{"formula": "surface-hydroxylated m-HfO2(-111) (2.3 OH_t and 2.3 OH_br per nm²)", "case": "F atom (bonded to C) of intact adsorbed CH2F2, at a coverage of 0.76/nm²", "xc": "r2SCAN ΔSCF on r2SCAN+rVV10 geometries", "remark": "not checked against measurements", "F 1s binding energy minus that of F bonded to C in gaseous CH2F2 [eV]": -0.61, "F 1s BE shift, initial-state part (reference: F bonded to C in gas-phase CH2F2) [eV]": 0.71, "F 1s core-level shift minus its initial-state part, relative to F bonded to C in gas-phase CH2F2 [eV]": -1.32}